DFT results

gaseous Mn(OH)(acac) (name: (acetylacetonato)(hydroxo)manganese) was studied in ωB97M-V//ωB97X-D3(BJ), where its O 2p share of the orbital emptied by vertical ionization equals 50 %, its Mn 3d share of the orbital emptied by vertical ionization equals 37 %, its C 2p share of the orbital emptied by vertical ionization equals 8 % and its root-mean-square radius of the orbital emptied by vertical ionization equals 1.9 Å.